DFT results

Crystal; Case; Method; Remark; Result
SiOCH model surface of methylated a-SiO2 (2.8 Si-CH3/nm², 1.4 OH/nm²); reaction O-H* + HfI4 → O-HfI3* + HI, 10 Pa gas pressure, 1.45 nm² cell; transition-state theory on optB88-vdW//r²SCAN+rVV10; "not checked against measurements; one patch of a glass that a learned potential made; the slab may have a lower form"; "k_B T² d ln k_des/dT for the gaseous product at 250 °C 0.39 eV; base-10 logarithm of the product desorption rate constant in s⁻¹ at 250 °C 10.1"
In-Ga-O in the amorphous phase (In:Ga at. ratio 1:1); "In atom (neighbours O at 2.10, 2.15, 2.16, 2.17 and 2.23 Å; nearest metal In at 3.23 Å; 5.01 Å from the defect) at interstitial H (charge 0; as a hydroxyl; nearest metals Ga at 2.4 Å, Ga at 2.6 Å, In at 2.7 Å, In at 2.8 Å and Ga at 2.8 Å)"; LAK on r²SCAN geometries; "a learned potential made the glass; this form is never the stable one in HSE06"; "spin-up minus spin-down s-electron count in the atomic PAW sphere 0.002 electrons; p-projected spin density integrated over the atomic PAW sphere -0.001 electrons; n_d↑ − n_d↓ in the atom's PAW sphere 0.001 electrons"
B2H6 on clean Ni(111); adsorbed without dissociation, 1.20/nm²; r²SCAN+rVV10; at best metastable, as a reacted form is lower in r2SCAN+rVV10; "surface deformation energy 0.08 eV; adsorbate deformation energy 1.38 eV; adsorbate-slab interaction energy, excluding deformation energies -2.53 eV; nonlocal correlation contribution to the adsorption energy (dispersion) -0.31 eV"
InGaZnO4 in a low-density amorphous state at 4.75 g/cm³; "Ga atom (bonded to 4 O; 2.68 Å from the defect) at an O vacancy (charge 0; the missing O was bonded to 1 In and 2 Ga; nearest metals Ga at 1.5 Å, In at 1.9 Å, Ga at 2.7 Å, Zn at 3.2 Å and Zn at 3.3 Å)"; DFT (r2SCAN); "not checked against measurements; a learned potential made the glass; with the core hole its sign may differ"; "initial-state chemical shift of the Ga 1s binding energy from its mean in the defect-free film 0.29 eV; change in the atom's initial-state Ga 1s binding energy on introducing the defect 0.23 eV"